Simulation summary

Crystal  Symmetry  Method  Result
rhombohedral Mg4HgS5  R3m, No. 160  Boltzmann equation in the hybrid HSE06  wave-like tunneling fraction of κL at room temperature from the Boltzmann transport equation with HSE06 2.22 %; κL,max/κL,min at room temperature (HSE06, BTE) 7.18; lowest principal lattice thermal conductivity (LTC) at room temperature from an HSE06 phonon BTE calculation 1.49 W/mK; mean ratio of phonon linewidth to phonon frequency at room temperature from the Boltzmann equation with HSE06 force constants 1.73 %; orientation-averaged phonon thermal conductivity at room temperature calculated with the HSE06 hybrid functional 7.6 W/mK
monoclinic CdGeO3  C2/c, No. 15  r²SCAN  Debye-averaged speed of sound 2.90 km/s; highest acoustic velocity v_max over all propagation directions 6.18 km/s; slowest speed of sound in any crystal direction 2.13 km/s; acoustic impedance Z (polycrystal) 31.0 MRayl; Cahill minimum thermal conductivity κ_min at room temperature 0.93 W/mK
Ca2MnWO6  P21/c  r²SCAN+U  calculated minimum vertical gap between the valence and conduction bands 2.27 eV; calculated Eg (with SOC) 2.18 eV
triclinic Cu2GaAlSeS3  P1, No. 1  HSE06  calculated minimum vertical gap between the valence and conduction bands 2.38 eV